| crystal | symmetry | case | method | remark | result | measured |
|---|---|---|---|---|---|---|
| antiparallel bilayer of CdI2-type ZnBr2 on GaSe sliding from AbbA BaC to AbbA CbA stacking | - | sites lettered from the bottom, anions in capitals, strained to a common lattice | r2SCAN+rVV10 | not checked against measurements | a 3.741 Å; GaSe layer biaxial strain -0.26 %; biaxial strain of the CdI2-type ZnBr2 layer 0.46 %; change in the electrostatic potential offset (upper vacuum plateau minus lower) 14.3 mV; switchable 2D polarization (half the absolute change in out-of-plane dipole moment per unit area) 0.063 pC/m; interlayer binding energy (in AbbA BaC stacking) 13.63 meV/Å² | - |
| Pca2₁ Hf0.25Zr0.75O2 with 3.12% Ti on the cation sites | - | stress-free, one quasi-random Zr24Hf7TiO64 cell, single domain, axis 1 the long one and 3 along the polarization as counted from fluorite | r2SCAN+rVV10 | not checked against measurements | C11 361 GPa; C22 388 GPa; C33 377 GPa; C23 122 GPa; C13 101 GPa; C12 136 GPa | - |
| a-Ga-Zn-O (cation ratio Ga:Zn = 2:1) | - | Zn atom (bonded to 4 O; to 5 O without the defect; 2.46 Å from the defect) at an O vacancy holding two H (charge +2; as one H on metal and a hydroxyl; the missing O was bonded to 2 Ga and 2 Zn; nearest metals Ga at 1.7 Å, Ga at 2.3 Å, Zn at 2.4 Å, Zn at 2.5 Å and Ga at 3.5 Å) | LAK on r2SCAN geometries | such values missed their lab check; a learned potential made the glass | nuclear quadrupole coupling constant C_Q of ⁶⁷Zn 13.7 MHz | - |
| rock-salt MgO | - | Re(Mg) center, charge +1, spin 1, about D4h symmetry, nucleus: Mg with 6 O at 2.06 to 2.15 Å, 3.02 Å from the atom with the most spin, mean of 8 alike | PBEsol on HSE06 geometries | - | net spin within the atom's Voronoi cell 0.005 electrons | - |
| alpha-Al2O3 | R-3c | Si(Al) center, net spin 1 μB at charge 0 and 0 μB at charge -1, in a metastable form at charge -1 | hybrid DFT (HSE06) | one charge is never the lowest (negative U); such values missed their lab check | Franck–Condon relaxation energy in charge state 0 after a vertical transition from charge state -1 1.82 eV; S_HR in charge state 0, from the geometry of charge state -1 24; effective vibrational energy ħΩ of the charge 0 state along the 0/-1 configuration coordinate 69 meV; Franck–Condon relaxation energy in charge state -1 after a vertical transition from charge state 0 1.64 eV; S_HR in charge state -1, from the geometry of charge state 0 22; effective vibrational energy ħΩ of the charge -1 state along the 0/-1 configuration coordinate 66 meV | - |
| amorphous In-Ga-Zn oxide (In:Ga:Zn = 2:1:2) | - | O atom (bonded to 1 In, 1 Ga and 2 Zn; 3.32 Å from the defect) at interstitial H (charge -1; as a hydroxyl; nearest metals Ga at 2.3 Å, Ga at 2.5 Å, Ga at 2.6 Å, Zn at 2.6 Å and In at 2.6 Å) | LAK on r2SCAN geometries | such values missed their lab check; a learned potential made the glass; metals trap two of the electrons, and in HSE06 such forms are almost never as stable as charge +1; includes a lasting rearrangement of the glass | ¹⁷O quadrupolar coupling constant C_Q 2.23 MHz | - |
| NaCl-type MgO–ZnO superlattice with (001) orientation | - | 1 and 1 cation planes in turn, stress-free, space group P4/mmm, pseudocubic axes a ≤ b, single domain at 0 K and fixed strain | r2SCAN+rVV10 with PBEsol's Born charges and ε∞ | not checked against measurements; r2SCAN+rVV10 misses the rise in permittivity seen in real (Be,Mg)O films | dielectric constant κ normal to the layers, averaged over the field range ±1 MV/cm 14.4; polarization change ΔP_⊥ under 1 MV/cm applied normal to the layers 1.19 μC/cm2; out-of-plane ESD at 1 MV/cm 0.59 J/cm³ | - |
| HfZrO4 | Pc | Cr(Hf) center, polar orthorhombic phase, Hf and Zr in alternate (001) planes, charge +1, spin 1/2, about C1 symmetry, nucleus: Zr with 7 O at 2.03 to 2.30 Å, 3.33 Å from the atom with the most spin | r2SCAN on HSE06 geometries | not checked against measurements; may be spin-contaminated | ⁹¹Zr quadrupole coupling constant C_Q -30.7 MHz | - |
| H interstitial in amorphous In-Hf-O (In:Hf = 5:1) | - | - | DFT (r2SCAN) | a learned potential made the glass; not checked against measurements; in r2SCAN it would probably ionise first at some sites | std. dev. of the lowest single-hop energy barrier over sites, H migration among metal sites, charge state -1 0.35 eV | - |
| non-crystalline In–Ga–Zn oxide with [In]:[Ga]:[Zn] = 5:1:6 | - | O atom (bonded to 3 In and 1 Zn; 3.05 Å from the defect) at an O vacancy holding one H (charge -1; as H on metal; the missing O was bonded to 3 In and 1 Zn; nearest metals Zn at 1.7 Å, In at 1.9 Å, In at 2.7 Å, Zn at 3.1 Å and In at 3.2 Å) | DFT (r2SCAN) | such values missed their lab check; a learned potential made the glass; metals trap two of the electrons, and in HSE06 such forms are almost never as stable as charge +1; the sign means little, as η is near 1 | ¹⁷O quadrupolar coupling constant C_Q 1.44 MHz; asymmetry parameter η of the electric field gradient tensor 0.98 | - |
| (101) surface of α-cristobalite SiO2 with 4.9 Q³ silanols/nm² | - | band of the symmetric C-H stretch of CH3 bonded to O (2 modes per cell) at the reacting site after the step O-Hf(OMe)3* → O-HfH(OMe)2* + H2C=O (earlier: Hf(OMe)4 monomer binds at O-H and loses OMe as MeOH), 1.6 nm² cell | r2SCAN+rVV10 | such values missed their lab check in r2SCAN+rVV10; the product may have lower forms | intensity-weighted mean harmonic frequency 2994 cm^-1; 0→1 transition wavenumber (Morse oscillator estimate) 2862 cm^-1; harmonic band position after H → D exchange 2143 cm^-1 | - |
| WSi2 | I4/mmm | free-standing 2.95 nm thick (110) film, 13 atomic layers, 300 K, current along [1-10] | PBEsol on rescaled r2SCAN geometries | not checked against measurements | ballistic Landauer conductance per width 10.5 G₀/nm; area-normalized ballistic conductance 0.277 ×10¹⁵ S/m²; specific ballistic conductance (G/A) divided by its bulk value 2.01; σ/σ_bulk (same constant τ) 1.10 | - |
| Ge(001) 2×1 surface without co-adsorbates | - | reaction In(CH3)2* → InCH3* + CH3* (decomposition of an adsorbed fragment; the group's CH3 moves to a surface Ge atom that is three or more bonds from its site, and its In atom bonds to a surface Ge atom that is two bonds from its site) at the two atoms of one dimer (Ge-In(CH3)2 and Ge-CH3), 2.56 nm² cell | r2SCAN+rVV10 | not checked against measurements; the reference surface relaxed to a lower form | reaction energy ΔE -0.79 eV; ΔE to the best-site product found -1.12 eV | - |
| 4H-SiC:Zn (P63mc, [Zn] = 1.3×10²¹ cm⁻³, 2.78% of Si sites) | - | periodic array of neutral dopants, site beside 4 C (hexagonal), at the undoped r2SCAN lattice, site symmetry 3m, no spin-orbit coupling | HSE06 on r2SCAN geometries | not checked against measurements; another form is close in energy, and other methods may prefer it; the valence band edge is ill-defined | doping-induced shift of the lowest level of the split valence band edge (majority spin) -0.344 eV; spectral weight (SW) of the lowest-energy majority-spin level arising from VBM splitting 25 %; majority-spin VB edge shift (doped − undoped), second-lowest split level 0.133 eV; spectral weight of the 2nd-lowest sublevel of the split VB edge for majority spin 72 % | - |
| non-crystalline In–Ga–Zn oxide with [In]:[Ga]:[Zn] = 4:1:1 | - | O atom (bonded to 2 In and 1 Zn; to 3 In and 1 Zn without the defect; 1.96 Å from the defect) at interstitial H (charge +1; as a hydroxyl; nearest metals Zn at 2.3 Å, Ga at 2.5 Å, In at 2.6 Å, In at 3.4 Å and In at 3.4 Å) | HSE06 on r2SCAN geometries | such values missed their lab check; a learned potential made the glass; includes a lasting rearrangement of the glass | ¹⁷O quadrupolar coupling constant C_Q 3.22 MHz | - |
| a-InGaZnO4 obtained at a quenching rate of 270 K ps⁻¹ | - | O atom (neighbours Zn at 1.93 Å (which has 4 O), Zn at 2.09 Å (4 O), In at 2.18 Å (4 O), In at 2.23 Å (6 O); 3.15 Å from the defect) at an O vacancy (charge 0; the missing O was bonded to 2 In and 1 Ga; nearest metals In at 1.7 Å, In at 1.8 Å, Ga at 2.4 Å, Ga at 3.5 Å and In at 3.7 Å), 1 eV broadening, energy scale calibrated to ZnO's measured peak | LAK with a full core hole on r2SCAN geometries | such values missed their lab check; a learned potential made the glass; includes a lasting rearrangement of the glass | photon energy at which the O K-edge absorption cross section first reaches 0.25 Mb 531.34 eV; intensity-weighted mean energy of the O K-edge absorption (528–548 eV) 538.28 eV; energy position of peak 1 of 4 in the O K-edge X-ray absorption near-edge structure 533.5 eV; absorption peak position E_peak at the O K edge (peak 2 of 4) 537.9 eV; oxygen K-edge NEXAFS peak position (3rd peak out of 4) 541.5 eV; O K-edge XAS peak position (4th of 4 peaks) 545.4 eV | - |
| CH3N* → CH2N* + H* on Si/Ti-terminated Ti5Si3(0001) | - | - | r2SCAN+rVV10//rev-vdW-DF2 | not checked against measurements; run without spin, with rev-vdW-DF2's change with spin added; the program warned about an electronic state | ΔE_rxn (species adsorbed separately) -0.69 eV | - |
| TiI4 + Ga(CH3)3 → Ti(CH3)I3 + Ga(CH3)2I (gas-phase ligand exchange) | - | - | ωB97X-D3(BJ) | - | reacting Ti-I bond length in reactant 1 2.49 Å; Mayer bond index for the Ti-I bond that reacts in the first reactant 1.33; Hirshfeld charge of Ti in the first reactant 0.17 e; second reactant's reacting Ga–C bond length 1.97 Å; Ga-C Mayer BO (reacting bond, reactant 2) 1.03; Hirshfeld atomic charge q(Ga) in the second reactant 0.52 e | - |
| m-HfO2(-111) surface without adsorbates | - | band of the symmetric C-H stretch of CH3 bonded to N (the higher in wavenumber of 2 such; 2 modes per cell) at the reacting site after the step SiMe2(NMe2)2 → SiMe2(NMe2)* + NMe2*, 1.3 nm² cell | DFT (PBEsol) | such values missed their lab check in r2SCAN+rVV10; the product may have lower forms | intensity-weighted mean harmonic frequency 2916 cm^-1 | - |
| Ti(OiPr)4 adsorbed on a free monolayer of WS2 | - | coverage 0.72 per nm², intact | RPBE-D3//r2SCAN+rVV10 | not checked against measurements | electronic adsorption energy ΔE_ads, exothermic negative -1.06 eV | - |
| W on Hf's site near the interface of amorphous HfO2 on monolayer WS2 | - | 2.3 Å into the amorphous HfO2 from interface 1, at a site bonded to 6 O, Fermi level at the VBM of monolayer WS2, against bcc W and hcp Hf | HISS | one site in one model; a hybrid's energy for a metal is a doubtful reference; not checked against measurements | E_form(q = +1) 3.55 eV; E_form(q = 0) 6.41 eV | - |
| 4H-SiC | P63mc | Al on C's site, on the hexagonal site of C, net spin 1 μB at charge 0 and 0 μB at charge -1, in a metastable form at charge -1 | hybrid DFT (HSE06) | the same atoms are lower as another defect | acceptor ionization energy (0/1-) 1.85 eV; acceptor level (0/1-) below E_c 1.29 eV | SiC (4H, P63mc): defect level above the valence band = 195 meV (for Al, acceptor, shallower of two levels, extended Hall analysis), defect level above the valence band = 190 meV, or 0.19 eV (for Al, shallow acceptor) |
| amorphous Nb2O5 | - | reaction Nb-O + H2 → Nb-H + H-O of one molecule with one Nb-O bond, at one 3.99 Å bond picked for a low transition state, with the attacked Nb bonded to 6 O, and the leaving O to 2 Nb at angles of 55° and 167° to the bond | transition-state theory on r2SCAN+rVV10 | not checked against measurements; a learned potential made the glass; other bonds change too; may be several orders of magnitude too high; the search is unsure in glasses with a metal; reducing the cations instead may be far more favourable; the attacked bond doesn't fully break; counted from a lower form of the glass; no tunnelling or back reaction | log₁₀ of the pseudo-first-order rate constant per bond in s⁻¹, in equilibrium with gas at 1 bar and 25 °C -4.6 | - |
| reactant complex of the gas-phase protolysis Sc(acac)3 + HCl → Sc(acac)2Cl + Hacac | - | singlet; Hacac: acetylacetone (enol), acac: acetylacetonate | PW6B95-D3(BJ)//ωB97X-D3(BJ) | not checked against measurements | enthalpy minus the summed enthalpies of the isolated reactants, all at 298 K -32.2 kJ/mol | - |